First-principles data

| compound | symmetry | system | functional | remark | result |
|---|---|---|---|---|---|
| RuSi | #221 | random distribution of ruthenium vacancies, concentration 24% on the ruthenium sublattice, 11.8 per 100 sites overall | PBEsol | - | density of states at the Fermi level 0.28 states/(eV atom) |
| reaction C5F10O⁺(g) → CF3C(O)C(CF3)2(g) + F⁺(g) | - | parent molecule: perfluoro(3-methyl-2-butanone) | ωB97M-V//ωB97X-D3(BJ) | not checked against measurements | dissociation energy at 0 K 10.71 eV |
| complexation equilibrium [Sn(H2O)5]²⁺ + C3H3N2⁻ ⇌ [Sn(C3H4N2)(OH)(H2O)]⁺ + 3 H2O in water | - | ligand, in any protonation state: imidazole | LC-ωPBE-D3(BJ)/SMD//B3LYP-D4 with no outer waters | the same calculation in ωB97M-V/SMD missed its lab check; the method's mean absolute error on like measurements is 8.8 log units | log10 of the complex formation constant at 25 °C 26.8 |
| nitrogen substituting for oxygen in amorphous indium gallium zinc oxide (In:Ga:Zn = 3:2:1) | - | charge -1, as a nitride ion, with N bonded to In at 2.12 Å, In at 2.16 Å, In at 2.25 Å, In at 2.25 Å | r2SCAN | a learned potential made the glass | highest harmonic wavenumber of the defect with the host atoms frozen 578 cm⁻¹; QTAIM charge of that N atom -1.50 e |
| reaction Rh(acac)3(g) → Rh(s) + 27/4 C(s) + 3 CO2(g) + 21/4 CH4(g) | - | acac: acetylacetonate | r2SCAN+rVV10//rev-vdW-DF2 | this method missed its lab check, putting depositions too far uphill | ΔE_elec of reaction -3.84 eV; ΔG_rxn (200 °C, each gas at 1 bar) -8.94 eV; ΔG_rxn (300 °C, each gas at 1 bar) -9.89 eV; ΔG_rxn (400 °C, each gas at 1 bar) -10.83 eV |
| non-crystalline In–Ga–Zn oxide with [In]:[Ga]:[Zn] = 1:3:2 | - | O atom (bonded to 1 In, 1 Ga and 1 Zn; 3.66 Å from the defect) at interstitial H (charge +1; as a hydroxyl; nearest metals Ga at 2.4 Å, Zn at 2.5 Å, Ga at 2.9 Å, In at 3.0 Å and In at 3.0 Å) | LAK on r2SCAN geometries | such values missed their lab check; a learned potential made the glass | ¹⁷O QCC (C_Q) 4.71 MHz |
| CH3CNHCH2 adsorbed on the Ni/Si termination of NiSi(111) | - | - | r2SCAN+rVV10//rev-vdW-DF2 | the same calculation in rev-vdW-DF2 missed its lab check | formation energy w.r.t. CH4(g) + NH3(g) + H2(g) 2.50 eV |
| aqueous cleavage of the Si-O bond of Si(CH2Cl)(OH)2-OSiH3 (a cluster model of a low-k film or a silane's monolayer) by HF2⁻ | - | 3 extra explicit H2O, [etchant] = 1 M, associative pathway | ωB97M-V/C-PCM//B3LYP-D4 | this method missed its lab check; the change with temperature is unreliable | log10 of the per-bond transition state theory rate in s⁻¹ at 80 °C in 1 M etchant 3.2 |
| free pair of neutral oxygen and cobalt atoms | - | b = 0 trajectory on the lowest electronic state found, as a function of relative translational energy | scalar-relativistic PBE0 | not checked against measurements | distance of closest approach r0 at E = 1 eV 1.242 Å; distance of closest approach r0 at E = 3 eV 1.195 Å; distance of closest approach r0 at E = 10 eV 1.089 Å; distance of closest approach r0 at E = 30 eV 0.933 Å; distance of closest approach r0 at E = 100 eV 0.723 Å; distance of closest approach r0 at E = 300 eV 0.548 Å |
| interfacial Ti at coincident Cu(111)/w-AlN(000-1) (N-terminated) | - | solute at an Cu site, 0.5 Å from the interface plane, 0.72 nm² of interface per solute atom, matching 13:9 surface unit cells, rotated 13.9°, AlN at -2.2% and -2.2% strain | r2SCAN | not checked against measurements; an idealized interface, with no sites tried inside the AlN | energy of the segregated solute minus that of the solute on a substitutional site in bulk Cu -1.75 eV |
| process HCOOH(g) + e⁻ → HOCO(g) + H⁺(g) + 2e⁻ | - | parent molecule: formic acid | CCSD(T)//ωB97X-D3(BJ) | - | thermochemical threshold at 0 K 17.85 eV |
| wurtzite Al0.67Sc0.33N with In on 2.08% of the cation sites | - | stress-free, one quasi-random Al31Sc16InN48 cell, single domain | PBEsol | the same calculation in r2SCAN+rVV10 missed its lab check | piezoelectric coefficient d33 29.0 pm/V; piezoelectric coefficient d31 -10.5 pm/V; piezoelectric coefficient d15 -2.7 pm/V; effective d33,f of a film clamped by its substrate, along c 14.21 pm/V |
| rutile SnO2 | - | O-site N (NO) | r2SCAN | - | number of singly occupied orbitals in the 0 charge state 1; number of singly occupied orbitals in the -1 charge state 0.0; local magnetic moment on the N atom in charge state 0, within its PAW sphere 0.61 μ_B |
| fluorite-type CoSi2 | - | Si-site Sb (SbSi) | r2SCAN | not checked against measurements | triply degenerate eigenvalue of the elastic dipole tensor (> 0 for dilatation of the crystal) 12.2 eV |
| alpha-Al2O3 | #167 | Al-site As (AsAl) | r2SCAN | - | QTAIM charge of the As atom with the defect in the +2 charge state 2.90 e; QTAIM charge of the As atom with the defect in the 0 charge state 1.77 e; QTAIM charge of the As atom with the defect in the -1 charge state 1.20 e; QTAIM charge of the As atom with the defect in the -2 charge state 0.55 e; QTAIM charge of the As atom with the defect in the -4 charge state -0.83 e |
| Ta | Im-3m | - | PBEsol on rescaled r2SCAN geometries | not checked against measurements | bulk ballistic conductance per unit area along [1-21] at 300 K 1.81 ×10¹⁵ S/m² |